transition-state theory on PBEsol with r2SCAN+rVV10's prefactor predicts that a single Mo adatom on the Cu(100) surface whose outermost layer is one-quarter Al (remark: not checked against measurements; the added element's arrangement is assumed; the prefactor is assumed, and may be tenfold off) has an exchange frequency per pathway with a surface atom at 25 °C of 1.3e+06 s⁻¹, an exchange frequency per pathway with a surface atom at 100 °C of 2.5e+07 s⁻¹, an exchange frequency per pathway with a surface atom at 250 °C of 7e+08 s⁻¹ and an exchange frequency per pathway with a surface atom at 400 °C of 4.5e+09 s⁻¹.

r2SCAN predicts that Cl substituting for Ni at the metastable form of the coincidence interface of Si-terminated NiSi2(111) with N-terminated TiN(111) (one solute atom per 0.88 nm², matched at 7:12 surface cells, rotated by 10.9°, TiN strained by -2.8% and -2.8%) (remark: not checked against measurements; an idealized interface, with no sites tried inside the TiN; the clean interface may be only metastable; the fracture surfaces are metastable; a lower, rearranged form isn't counted; the conductor would break within itself first) has an energy to move a solute from a substitutional site in bulk NiSi$_{2}$ to the NiSi$_{2}$ fracture surface (negative if bound) of -5.47 eV.